Computed values

KGaSiS4 (C2) / HSE06 / formation energy: -0.92 eV per atom